According to r2SCAN, from the optical spectrum, In₂Ag₃Y [P3̄m1] has a conduction-electron plasma energy of 5.29 eV.